| formula | symmetry | case | functional | remark | result |
|---|---|---|---|---|---|
| Zn2Au2Ba3As4 | P-3m1 | cobalt substituting for gold, on 1 of 6 sublattice sites | PET-OMat-S+D3(BJ) (machine-learned potential) | - | energy of substitution 1.2 eV |
| Ga2Ag5Ba | Immm | - | WC | doubtful: it includes the strain energy of another functional's geometry | formation energy from the elements -0.2 eV atom⁻¹ |
| NiSc7Cl12 | R-3 | zirconium substituting for scandium (next to 6 Cl), on 1 of 14 sublattice sites | hybrid DFT (HSE06) | - | calculated energy gap between occupied and unoccupied states 0.445 eV; net spin magnetization integrated over the cell 3 Bohr magnetons; maximum atom-resolved spin moment 1.219 Bohr magnetons |
| Fe5V2 | I4/mmm | - | PBEsol+DMFT | - | largest long-lived d-shell local moment in the paramagnetic state 2.033 Bohr magnetons; max. d-shell μ_inst 2.453 Bohr magnetons |
| PdPtLa2 (11-20) | R-3m | 6.3 Å thick layer | hybrid DFT (HSE06) | - | work function 3.0 eV |
| VAu8 | I4/mmm | (001) surface, 8.0 Å film | DFT (r2SCAN) | not the ground state | electronic density of states near the Fermi level (within about 0.2 eV) 0.474 states/eV per atom; spin polarization around the Fermi energy 39.80 %; maximum atom-resolved spin moment 2.804 Bohr magnetons |
| Al5In3Se8 | Cm | - | r2SCAN+D3(BJ) | - | formation energy from the elements -0.8 eV atom⁻¹ |
| Ni3RuCu3Mo | Pmm2 | - | DFT (r2SCAN) | - | mean nearest-neighbour (NN) distance of copper for a coordination number of 12 2.575 Å |